Formula & Functional & Remark & Adsorption energy at the step's foot, from the free atom (negative if bound) [eV] \\
\hline
lone copper adatom at a close-packed step on Cu(100) whose edge has zinc in every second site & RPBE & the same calculation in r2SCAN+rVV10 missed its lab check on metal adatoms; the added element's arrangement is assumed & -2.821 \\